Relaxed structures from a DFT study of interstitial O near the interface of amorphous HfO2 on monolayer MoS2

They can include metastable forms and reference structures, such as a clean host or a free molecule. Learned potentials proposed many of the starting structures, and made any amorphous part.

A periodic cell (H8Hf46Mo16O97S32, charge +1, net moment 1 μB), relaxed in r2SCAN+rVV10:
199
Lattice="12.6898 0 0 0 10.9897 0 0 0 19.6023" pbc="T T T"
S 11.059 0.764 1.418
S 0.002 3.522 1.441
S 9.465 3.523 1.436
S 11.077 6.244 1.423
S 1.596 0.765 1.453
S 4.718 0.76 1.531
S 7.857 0.761 1.472
S 3.166 3.509 1.533
S 6.274 3.521 1.517
S 1.605 6.243 1.51
S 7.856 6.263 1.506
S 0.077 8.947 1.472
S 3.185 8.992 1.535
S 9.441 8.992 1.499
S 4.705 6.252 1.594
S 6.284 8.985 1.56
Mo 1.559 2.584 3.035
Mo 7.893 2.603 3.014
Mo 11.074 2.611 2.968
Mo 9.485 5.347 3
Mo 12.663 5.344 3.01
Mo 11.068 8.073 2.967
Mo 9.476 10.842 3.001
Mo 12.668 10.854 2.96
Mo 4.726 2.585 3.097
Mo 3.135 5.325 3.113
Mo 6.314 5.333 3.095
Mo 1.604 8.062 3.069
Mo 4.727 8.081 3.134
Mo 7.891 8.082 3.082
Mo 3.132 10.828 3.076
Mo 6.303 10.83 3.075
S 11.063 0.794 4.521
S 9.507 3.515 4.546
S 12.645 3.516 4.543
S 11.071 6.262 4.543
S 12.648 9.021 4.504
S 4.718 0.748 4.642
S 1.508 0.751 4.58
S 7.912 0.781 4.571
S 3.12 3.481 4.641
S 6.344 3.489 4.629
S 1.524 6.241 4.63
S 7.936 6.242 4.617
S 9.52 9.011 4.572
S 4.734 6.232 4.674
S 3.132 9.009 4.663
S 6.333 9.008 4.667
H 8.948 10.13 6.685
O 2.358 2.032 7.145
H 8.917 3.486 7.119
H 11.155 7.503 7.076
O 11.936 10.708 7.24
O 12.015 2.64 7.298
O 12.079 7.572 7.35
O 9.147 10.844 7.298
H 6.251 5.584 7.393
Hf 10.738 1.204 7.511
O 6.621 6.476 7.518
O 3.58 6.773 7.523
O 1.55 4.835 7.572
O 5.287 4.015 7.719
O 4.275 9.897 7.818
O 8.829 2.94 7.917
O 1.877 9.848 7.969
Hf 3.564 4.89 8.207
Hf 3.041 0.584 8.309
O 5.103 1.221 8.268
Hf 1.009 2.921 8.291
O 11.016 5.054 8.345
Hf 12.641 9.337 8.437
Hf 0.071 5.919 8.53
O 7.484 9.129 8.454
Hf 6.522 2.734 8.655
Hf 3.243 8.303 8.662
Hf 5.914 10.354 8.885
O 1.274 7.583 9.033
O 7.456 0.815 9.231
Hf 7.117 7.195 9.246
O 1.011 1.225 9.318
O 9.043 6.553 9.34
O 10.451 0.823 9.409
O 10.637 8.97 9.359
Hf 9.036 10.197 9.392
O 2.973 3.318 9.474
Hf 9.515 4.501 9.567
O 7.377 4.569 9.553
O 5.219 8.201 9.603
O 0.71 4.361 9.99
O 3.579 5.742 10.06
O 3.128 0.21 10.299
O 12.097 6.671 10.357
O 0.433 9.761 10.367
O 5.904 2.7 10.537
O 11.105 3.322 10.476
O 2.985 8.342 10.828
O 8.374 8.701 10.802
O 5.788 10.727 10.824
O 8.55 2.814 10.946
Hf 10.116 7.467 10.858
O 6.468 6.403 11.1
Hf 1.119 0.589 11.21
Hf 0.88 7.949 11.186
O 8.87 0.106 11.308
Hf 10.307 1.722 11.293
Hf 2.663 4.175 11.285
O 10.15 5.453 11.332
Hf 7.095 1.25 11.422
Hf 4.539 6.998 11.39
Hf 6.766 4.354 11.556
Hf 12.098 4.81 11.57
O 1.375 5.797 11.93
Hf 4.005 10.314 11.879
O 1.876 2.362 12.037
O 11.581 8.38 12.027
O 11.997 0.867 12.216
O 4.751 4.621 12.179
O 5.175 8.72 12.454
O 2.054 10.378 12.537
Hf 8.196 9.482 12.738
O 9.234 7.575 12.908
O 6.848 2.666 13.027
O 4.518 0.769 13.057
O 12.456 3.666 13.1
O 8.132 4.895 13.052
O 1.297 8.086 13.129
O 7.141 0.126 13.199
O 9.815 1.986 13.272
O 3.663 6.774 13.274
O 2.61 4.293 13.6
O 9.866 10.014 13.609
O 12.073 6.36 13.848
Hf 11.049 8.206 13.901
Hf 1.633 6.263 14.049
Hf 1.276 2.763 14.053
Hf 11.088 0.603 14.198
O 5.962 6.183 14.213
Hf 8.557 3.292 14.307
O 7.124 8.525 14.292
Hf 5.872 1.175 14.416
Hf 4.499 4.766 14.369
Hf 8.016 6.555 14.393
Hf 5.03 8.017 14.361
Hf 1.534 9.639 14.439
O 12.146 9.801 14.623
O 1.626 0.718 14.664
O 3.508 9.338 14.843
O 4.708 2.796 15.037
O 12.376 1.997 15.292
O 9.945 6.872 15.257
O 10.279 3.791 15.435
O 0.709 4.857 15.401
O 7.877 4.809 15.546
O 3.267 5.953 15.541
O 1.252 7.713 15.515
O 7.458 2.123 15.579
Hf 11.422 5.454 15.65
O 5.716 10.647 15.717
O 9.993 1.016 15.771
O 2.179 2.869 16.042
O 9.151 9.35 16.231
O 7.695 7.193 16.417
O 5.222 8.135 16.389
O 5.239 4.769 16.569
Hf 1.181 0.965 16.685
Hf 7.033 9.263 16.721
O 1.576 9.918 16.707
Hf 3.845 9.808 16.856
Hf 11.202 2.488 16.974
Hf 4.146 2.734 17.014
O 11.733 7.171 16.997
O 3.25 0.82 17.241
O 11.936 0.426 17.336
Hf 1.217 4.232 17.294
Hf 7.118 5.368 17.323
Hf 9.707 7.71 17.334
O 11.81 4.447 17.41
Hf 0.924 7.997 17.424
Hf 3.784 6.212 17.455
Hf 9.974 10.788 17.488
Hf 7.599 1.963 17.564
O 3.064 8.158 17.813
O 7.881 10.942 17.768
O 5.654 1.898 17.944
O 1.631 6.166 17.89
O 0.499 2.466 17.967
O 3.209 4.229 18.064
O 9.166 5.854 18.071
O 9.687 1.852 18.163
O 5.426 9.91 18.219
O 7.601 3.783 18.333
H 5.61 10.838 18.446
H 9.657 5.139 18.487
O 5.636 6.411 18.507
O 7.816 8.327 18.48
O 10.456 9.141 18.489
H 5.951 7.286 18.787
H 7.964 8.997 19.156
O 0.342 8.814 19.592

A periodic cell (H8Hf46Mo16O97S32), relaxed in HSE06+D3(BJ):
199
Lattice="12.6898 0 0 0 10.9897 0 0 0 19.6023" pbc="T T T"
O 0.334 8.789 0.005
S 11.053 0.741 1.442
S 11.074 6.209 1.443
S 1.602 0.738 1.46
S 4.728 0.737 1.536
S 7.86 0.736 1.495
S -0.001 3.491 1.456
S 3.173 3.48 1.536
S 6.281 3.496 1.532
S 9.466 3.498 1.462
S 1.609 6.208 1.515
S 7.859 6.237 1.527
S 0.083 8.916 1.484
S 3.196 8.962 1.536
S 9.433 8.966 1.517
S 4.712 6.224 1.598
S 6.291 8.958 1.571
Mo 1.564 2.556 3.022
Mo 7.896 2.576 3.021
Mo 11.075 2.584 2.972
Mo 9.488 5.319 3.009
Mo 12.67 5.315 3.002
Mo 11.073 8.043 2.961
Mo 9.475 10.815 3.007
Mo 12.675 10.825 2.951
Mo 4.73 2.559 3.087
Mo 3.139 5.294 3.096
Mo 6.314 5.305 3.093
Mo 1.611 8.032 3.05
Mo 4.73 8.057 3.122
Mo 7.891 8.055 3.086
Mo 3.14 10.801 3.058
Mo 6.305 10.804 3.071
S 1.518 0.722 4.547
S 11.07 0.765 4.5
S 9.507 3.486 4.535
S 12.655 3.488 4.521
S 11.08 6.235 4.523
S 12.659 8.99 4.475
S 4.716 0.722 4.614
S 7.908 0.753 4.558
S 3.122 3.456 4.61
S 6.339 3.461 4.611
S 1.531 6.213 4.598
S 4.728 6.205 4.646
S 7.933 6.213 4.602
S 3.133 8.984 4.629
S 6.327 8.984 4.643
S 9.524 8.98 4.551
H 8.966 10.138 6.659
H 11.198 7.505 7.012
H 8.849 3.493 7.097
O 2.356 2.031 7.166
O 11.965 10.695 7.245
O 12.012 2.638 7.327
O 12.094 7.572 7.349
O 9.162 10.828 7.294
H 6.244 5.603 7.408
Hf 10.771 1.175 7.479
O 6.628 6.481 7.543
O 1.545 4.836 7.591
O 3.572 6.773 7.557
O 5.283 4.034 7.748
O 4.272 9.905 7.84
O 8.76 2.991 7.917
O 1.88 9.848 7.989
Hf 3.558 4.898 8.224
Hf 3.037 0.585 8.315
O 5.103 1.23 8.277
Hf 1.015 2.922 8.297
O 11.009 5.067 8.358
Hf 0.063 5.921 8.526
O 7.474 9.141 8.475
Hf 12.649 9.326 8.45
Hf 6.518 2.755 8.66
Hf 3.239 8.313 8.671
Hf 5.912 10.376 8.889
O 1.264 7.588 9.041
O 7.452 0.819 9.233
O 1.023 1.231 9.333
Hf 7.109 7.209 9.262
O 10.441 0.832 9.384
O 9.03 6.556 9.356
O 10.64 8.975 9.364
Hf 9.039 10.203 9.383
O 2.964 3.333 9.491
Hf 9.504 4.508 9.568
O 7.37 4.576 9.587
O 5.21 8.198 9.615
O 0.705 4.364 10.001
O 3.573 5.735 10.088
O 3.129 0.214 10.308
O 12.099 6.671 10.356
O 0.439 9.759 10.379
O 5.913 2.705 10.548
O 11.092 3.332 10.479
O 2.976 8.337 10.824
O 8.389 8.709 10.806
O 5.793 10.73 10.828
O 8.554 2.808 10.943
Hf 10.121 7.471 10.855
O 6.451 6.412 11.109
Hf 1.129 0.587 11.216
Hf 0.882 7.942 11.196
O 8.874 0.111 11.299
Hf 10.306 1.723 11.279
Hf 2.652 4.184 11.298
O 10.152 5.461 11.331
Hf 7.1 1.258 11.421
Hf 4.528 7.01 11.396
Hf 6.754 4.36 11.572
Hf 12.093 4.813 11.56
O 1.365 5.81 11.939
Hf 4.013 10.343 11.892
O 1.88 2.361 12.049
O 11.59 8.366 12.027
O 11.998 0.876 12.203
O 4.751 4.618 12.199
O 5.138 8.731 12.458
O 2.068 10.388 12.547
Hf 8.214 9.495 12.734
O 9.247 7.591 12.907
O 6.867 2.671 13.029
O 4.546 0.795 13.052
O 12.472 3.686 13.091
O 8.128 4.906 13.055
O 1.305 8.096 13.135
O 7.153 0.135 13.194
O 9.826 2 13.259
O 3.668 6.773 13.288
O 2.603 4.305 13.603
O 9.882 10.023 13.6
O 12.079 6.382 13.874
Hf 11.054 8.217 13.898
Hf 1.275 2.771 14.052
Hf 1.627 6.275 14.06
Hf 11.097 0.617 14.186
O 5.958 6.196 14.223
O 7.12 8.52 14.243
Hf 8.57 3.309 14.307
Hf 5.893 1.195 14.417
Hf 4.491 4.786 14.375
Hf 8.016 6.57 14.39
Hf 5.037 8.031 14.361
Hf 1.537 9.643 14.447
O 12.151 9.812 14.609
O 1.611 0.721 14.668
O 3.513 9.355 14.848
O 4.713 2.808 15.039
O 12.375 2.014 15.277
O 9.947 6.897 15.254
O 10.283 3.813 15.424
O 0.704 4.871 15.408
O 7.876 4.829 15.54
O 3.255 5.958 15.548
O 1.25 7.731 15.523
O 7.471 2.144 15.58
Hf 11.424 5.478 15.663
O 5.733 10.67 15.713
O 10.002 1.028 15.753
O 2.17 2.875 16.037
O 9.128 9.372 16.228
O 7.69 7.217 16.401
O 5.229 8.175 16.379
O 5.227 4.787 16.568
Hf 1.176 0.974 16.683
Hf 7.028 9.291 16.746
O 1.574 9.926 16.714
Hf 3.845 9.812 16.858
Hf 11.201 2.496 16.96
Hf 4.139 2.737 17.009
O 11.733 7.18 16.995
O 3.244 0.828 17.231
O 11.927 0.452 17.319
Hf 1.209 4.237 17.294
Hf 7.115 5.395 17.315
Hf 9.702 7.737 17.33
O 11.81 4.45 17.403
Hf 0.926 8.002 17.439
Hf 3.77 6.202 17.463
Hf 9.963 10.808 17.476
Hf 7.593 1.988 17.57
O 3.061 8.157 17.799
O 7.879 10.968 17.769
O 5.649 1.917 17.929
O 1.626 6.169 17.892
O 0.495 2.474 17.952
O 9.163 5.875 18.048
O 9.68 1.871 18.136
O 3.196 4.229 18.052
O 5.422 9.924 18.215
O 7.596 3.809 18.309
H 9.632 5.179 18.508
O 5.622 6.421 18.489
O 7.826 8.336 18.474
O 10.463 9.167 18.45
H 5.598 10.843 18.465
H 5.918 7.279 18.815
H 7.982 8.955 19.189

A periodic cell (H8Hf46Mo16O97S32, charge -1, net moment 1 μB), relaxed in HSE06+D3(BJ):
199
Lattice="12.6898 0 0 0 10.9897 0 0 0 19.6023" pbc="T T T"
S 12.685 8.96 1.337
S 1.489 0.793 1.463
S 4.626 0.79 1.531
S 7.765 0.787 1.505
S 10.945 0.783 1.459
S 3.058 3.531 1.533
S 6.181 3.541 1.532
S 9.367 3.54 1.477
S 12.573 3.539 1.463
S 1.485 6.256 1.508
S 7.759 6.281 1.532
S 10.955 6.265 1.455
S 3.089 9.025 1.525
S 9.335 9.027 1.526
S 4.601 6.279 1.58
S 6.196 9.011 1.565
Mo 12.57 10.813 2.949
Mo 1.451 2.618 3.027
Mo 7.792 2.621 3.032
Mo 10.975 2.637 2.992
Mo 9.365 5.357 3.025
Mo 12.556 5.365 3.002
Mo 1.464 8.109 3.015
Mo 11.027 8.137 2.963
Mo 3.037 10.859 3.049
Mo 9.37 10.864 3.026
Mo 4.622 2.611 3.081
Mo 3.031 5.352 3.082
Mo 6.202 5.356 3.084
Mo 4.623 8.109 3.106
Mo 7.779 8.095 3.088
Mo 6.201 10.856 3.071
S 1.404 0.762 4.533
S 10.989 0.797 4.51
S 12.551 3.55 4.53
S 10.971 6.313 4.515
S 9.433 9.013 4.548
S 12.576 9.035 4.518
S 4.606 0.776 4.609
S 7.799 0.798 4.573
S 3.017 3.52 4.603
S 6.225 3.515 4.606
S 9.399 3.529 4.555
S 1.419 6.284 4.574
S 4.614 6.263 4.63
S 7.813 6.259 4.603
S 3.012 9.035 4.601
S 6.214 9.033 4.637
H 8.986 10.129 6.634
H 11.292 7.481 6.913
H 8.838 3.482 7.084
O 2.387 2.018 7.178
O 12.011 10.677 7.247
O 12.04 2.62 7.348
O 9.19 10.801 7.289
Hf 10.809 1.145 7.437
H 6.263 5.589 7.412
O 12.144 7.55 7.351
O 1.572 4.817 7.605
O 6.639 6.466 7.567
O 3.599 6.756 7.577
O 5.311 4.02 7.762
O 4.304 9.888 7.848
O 8.749 3.005 7.92
O 1.913 9.831 8.004
Hf 3.584 4.881 8.229
Hf 3.069 0.569 8.317
O 5.133 1.216 8.284
Hf 1.044 2.903 8.306
O 11.04 5.045 8.366
Hf 0.09 5.904 8.526
O 7.5 9.124 8.481
Hf 12.683 9.303 8.451
Hf 6.548 2.744 8.664
Hf 3.27 8.299 8.682
Hf 5.943 10.362 8.893
O 1.294 7.568 9.05
O 7.482 0.803 9.233
O 1.061 1.212 9.342
Hf 7.137 7.193 9.275
O 10.46 0.826 9.358
O 9.061 6.539 9.356
O 10.676 8.962 9.366
Hf 9.073 10.189 9.369
O 2.995 3.316 9.5
Hf 9.53 4.49 9.568
O 7.393 4.573 9.605
O 5.238 8.182 9.627
O 0.74 4.343 10.019
O 3.602 5.714 10.098
O 3.167 0.193 10.312
O 12.127 6.653 10.357
O 0.471 9.741 10.382
O 11.123 3.321 10.484
O 5.948 2.69 10.556
O 3.005 8.318 10.832
O 8.423 8.692 10.804
O 5.83 10.714 10.833
O 8.59 2.788 10.931
Hf 10.152 7.454 10.854
O 6.484 6.404 11.127
Hf 1.165 0.565 11.221
Hf 0.911 7.922 11.198
O 8.911 0.092 11.292
Hf 10.344 1.701 11.263
Hf 2.668 4.169 11.301
O 10.179 5.447 11.334
Hf 7.139 1.243 11.419
Hf 4.556 6.99 11.405
Hf 6.782 4.347 11.582
Hf 12.12 4.801 11.571
O 1.393 5.8 11.946
Hf 4.049 10.329 11.899
O 11.622 8.35 12.026
O 1.918 2.338 12.056
O 12.029 0.855 12.193
O 4.787 4.61 12.207
O 5.171 8.716 12.459
O 2.106 10.37 12.553
Hf 8.25 9.478 12.729
O 9.284 7.575 12.905
O 6.908 2.656 13.03
O 4.586 0.782 13.055
O 12.51 3.662 13.088
O 8.165 4.89 13.057
O 1.331 8.083 13.135
O 7.194 0.121 13.192
O 9.861 1.986 13.248
O 3.7 6.762 13.298
O 2.636 4.29 13.603
O 9.915 10.005 13.599
O 12.105 6.358 13.868
Hf 11.091 8.201 13.899
Hf 1.312 2.753 14.056
Hf 1.658 6.269 14.074
Hf 11.126 0.604 14.184
O 5.992 6.182 14.226
O 7.159 8.502 14.232
Hf 8.61 3.295 14.311
Hf 5.936 1.182 14.419
Hf 4.522 4.774 14.383
Hf 8.053 6.556 14.391
Hf 5.079 8.02 14.363
Hf 1.569 9.618 14.458
O 12.183 9.803 14.603
O 1.646 0.703 14.671
O 3.554 9.344 14.842
O 4.75 2.793 15.037
O 12.408 1.996 15.272
O 9.981 6.887 15.253
O 10.32 3.8 15.421
O 0.736 4.856 15.409
O 7.91 4.815 15.539
O 1.278 7.72 15.519
O 7.51 2.131 15.582
O 3.285 5.937 15.555
Hf 11.46 5.469 15.671
O 5.778 10.657 15.708
O 10.036 1.01 15.751
O 2.204 2.857 16.034
O 9.168 9.358 16.236
O 7.727 7.204 16.397
O 5.274 8.169 16.375
O 5.261 4.772 16.565
Hf 1.211 0.953 16.684
O 1.617 9.908 16.706
Hf 7.067 9.279 16.76
Hf 3.88 9.793 16.855
Hf 11.238 2.481 16.959
Hf 4.173 2.715 17.008
O 11.768 7.163 16.995
O 3.279 0.811 17.226
O 11.96 0.435 17.316
Hf 1.244 4.219 17.296
Hf 7.15 5.384 17.317
Hf 9.74 7.722 17.34
O 11.847 4.432 17.401
Hf 3.801 6.176 17.474
Hf 0.965 7.99 17.481
Hf 9.999 10.793 17.488
Hf 7.628 1.976 17.577
O 3.107 8.132 17.784
O 7.916 10.956 17.771
O 5.682 1.895 17.921
O 0.528 2.455 17.947
O 1.667 6.144 17.894
O 3.232 4.202 18.05
O 9.199 5.85 18.032
O 9.713 1.865 18.125
O 5.457 9.915 18.208
O 7.618 3.797 18.308
O 5.654 6.4 18.487
O 7.859 8.315 18.475
O 10.494 9.152 18.46
H 5.628 10.83 18.475
H 9.646 5.183 18.552
H 5.943 7.246 18.849
H 8.025 8.902 19.216
O 0.462 8.753 19.468

A periodic cell (H8Hf46Mo16O97S32, charge -2), relaxed in HSE06+D3(BJ):
199
Lattice="12.6898 0 0 0 10.9897 0 0 0 19.6023" pbc="T T T"
S 0.02 9.224 1.124
S 11.024 1.129 1.537
S 7.797 1.169 1.517
S 9.414 3.88 1.509
S 12.609 3.867 1.524
S 1.54 6.582 1.534
S 7.797 6.629 1.527
S 11.002 6.597 1.451
S 3.1 9.422 1.513
S 9.39 9.439 1.493
S 1.451 1.133 1.557
S 4.635 1.168 1.556
S 3.071 3.88 1.589
S 6.203 3.906 1.558
S 4.625 6.647 1.59
S 6.227 9.397 1.553
Mo 11.082 8.495 2.894
Mo 9.399 0.26 3.048
Mo 9.401 5.723 3.027
Mo 12.594 5.716 3.025
Mo 1.457 8.48 2.965
Mo 7.827 8.467 3.048
Mo 3.054 0.242 3.079
Mo 6.229 0.243 3.076
Mo 12.562 0.227 3.135
Mo 1.478 2.975 3.108
Mo 4.651 2.979 3.118
Mo 7.818 2.993 3.055
Mo 10.999 2.993 3.064
Mo 3.075 5.714 3.119
Mo 6.235 5.735 3.092
Mo 4.649 8.483 3.088
S 11.004 6.699 4.489
S 12.586 9.345 4.52
S 9.482 9.357 4.502
S 1.463 1.13 4.62
S 4.644 1.132 4.632
S 7.817 1.164 4.593
S 10.957 1.167 4.61
S 6.26 3.902 4.625
S 9.41 3.919 4.588
S 12.573 3.929 4.596
S 1.451 6.679 4.573
S 4.66 6.66 4.638
S 7.853 6.654 4.592
S 3.02 9.381 4.579
S 6.258 9.393 4.611
S 3.065 3.893 4.663
H 9.034 10.097 6.608
H 11.43 7.41 6.739
H 8.894 3.393 7.085
O 2.442 1.986 7.229
O 12.184 7.481 7.334
O 11.955 10.639 7.272
O 9.165 10.751 7.302
O 12.059 2.561 7.375
H 6.267 5.464 7.414
Hf 10.765 1.14 7.453
O 1.567 4.736 7.62
O 6.641 6.341 7.573
O 3.61 6.644 7.589
O 5.316 3.901 7.774
O 4.296 9.786 7.849
O 8.832 2.873 7.9
O 1.902 9.742 7.985
Hf 3.582 4.763 8.221
Hf 3.067 0.477 8.318
O 5.133 1.107 8.292
Hf 1.053 2.824 8.343
O 11.031 4.967 8.361
Hf 12.666 9.245 8.418
Hf 0.084 5.824 8.517
O 7.498 9.024 8.471
Hf 6.554 2.625 8.664
Hf 3.259 8.197 8.672
Hf 5.938 10.254 8.888
O 1.293 7.476 9.053
O 7.478 0.7 9.238
O 1.067 1.105 9.338
Hf 7.136 7.103 9.262
O 10.439 0.746 9.376
O 9.048 6.432 9.36
O 10.67 8.865 9.358
Hf 9.075 10.098 9.357
O 3 3.222 9.527
O 7.411 4.426 9.588
Hf 9.543 4.391 9.568
O 5.238 8.082 9.62
O 0.724 4.246 10.017
O 3.598 5.612 10.096
O 3.166 0.09 10.31
O 12.124 6.557 10.353
O 0.459 9.647 10.364
O 11.114 3.221 10.491
O 5.943 2.572 10.552
Hf 10.148 7.356 10.843
O 3.007 8.221 10.822
O 8.414 8.587 10.792
O 5.824 10.599 10.83
O 8.578 2.676 10.956
O 6.478 6.277 11.1
Hf 1.161 0.46 11.22
Hf 0.901 7.835 11.177
Hf 10.336 1.6 11.273
Hf 2.687 4.071 11.322
O 10.181 5.349 11.329
O 8.904 10.97 11.294
Hf 7.133 1.124 11.424
Hf 4.555 6.885 11.387
Hf 6.785 4.223 11.57
Hf 12.123 4.707 11.582
O 1.395 5.683 11.941
Hf 4.038 10.208 11.893
O 11.613 8.252 12.021
O 1.911 2.227 12.055
O 12.023 0.742 12.193
O 4.782 4.477 12.199
O 5.169 8.6 12.452
O 2.093 10.25 12.541
Hf 8.242 9.357 12.722
O 9.276 7.456 12.888
O 6.89 2.535 13.034
O 8.16 4.764 13.046
O 4.578 0.653 13.057
O 12.493 3.536 13.082
O 1.326 7.962 13.113
O 7.188 -0.001 13.193
O 9.847 1.856 13.258
O 3.693 6.641 13.275
O 2.635 4.161 13.603
O 9.907 9.876 13.593
O 12.088 6.216 13.821
Hf 11.082 8.068 13.892
Hf 1.295 2.63 14.053
Hf 1.657 6.154 14.065
Hf 11.12 0.473 14.181
O 5.981 6.051 14.21
O 7.148 8.366 14.211
Hf 8.591 3.163 14.314
Hf 5.928 1.048 14.424
Hf 4.519 4.639 14.382
Hf 8.04 6.428 14.376
Hf 5.068 7.89 14.354
Hf 1.555 9.478 14.455
O 12.169 9.67 14.596
O 1.62 0.568 14.663
O 3.545 9.215 14.831
O 4.736 2.655 15.032
O 9.962 6.738 15.225
O 12.39 1.87 15.265
O 10.297 3.663 15.416
O 0.734 4.718 15.387
O 7.887 4.685 15.525
O 3.287 5.817 15.537
O 1.262 7.587 15.485
O 7.499 1.998 15.592
Hf 11.455 5.325 15.639
O 10.023 0.868 15.743
O 5.773 10.52 15.7
O 2.187 2.713 16.024
O 9.144 9.22 16.218
O 7.712 7.07 16.389
O 5.264 8.034 16.363
O 5.248 4.638 16.547
Hf 1.192 0.81 16.677
O 1.603 9.765 16.7
Hf 7.052 9.141 16.765
O 11.748 7.005 16.936
Hf 3.857 9.643 16.851
Hf 11.221 2.343 16.957
Hf 4.156 2.564 17
O 3.263 0.667 17.215
O 11.944 0.296 17.3
Hf 1.226 4.072 17.286
Hf 7.133 5.251 17.307
Hf 9.731 7.577 17.32
O 11.836 4.294 17.373
Hf 3.78 6.028 17.467
Hf 0.941 7.834 17.504
Hf 9.981 10.649 17.474
Hf 7.615 1.838 17.595
O 3.097 7.98 17.77
O 7.903 10.817 17.773
O 5.667 1.756 17.915
O 0.507 2.313 17.94
O 1.664 5.98 17.881
O 3.221 4.046 18.032
O 9.168 5.724 18.042
O 9.699 1.724 18.118
O 5.435 9.775 18.193
O 7.607 3.666 18.296
O 10.499 9.003 18.411
O 5.632 6.236 18.483
O 7.861 8.198 18.474
H 5.604 10.684 18.477
H 9.58 5.065 18.603
H 5.9 7.064 18.894
H 8.029 8.79 19.212
O 0.383 8.369 19.378
